First-principles data

HSE06 hybrid DFT gives rhombohedral B2HfO6Sr (space group R-3) a theoretical least direct gap of 7.18 eV and a theoretical band gap with spin-orbit coupling of 7.07 eV.